DFT results

At the r²SCAN+rVV10 level, the ligand transfer F* + BCl3 → Cl* + BFCl2, which hands Cl to a top Al atom (originally bonded to 3 O and 3 F) on fluorinated α-Al2O3(0001), with 15.3 F per nm² (1.37 nm² cell) (remark: a surface atom is also pulled from its site; the product has a lower form) shows a length of the new Cl-Al bond in the product of 2.05 Å.
At the r²SCAN+rVV10 level, the ligand transfer F* + TiCl4 → Cl* + TiFCl3, which hands Cl to a top Al atom (originally bonded to 5 F) on alpha-AlF3(11-20) (1.39 nm² supercell) shows a length of the new Cl-Al bond in the product of 2.10 Å.